Computed values

crystal; space group; functional; remark; highest Γ-point phonon frequency [cm-1]
V₂RhPd; P4/mmm, no. 123; hybrid DFT (HSE06); without LO-TO splitting; 302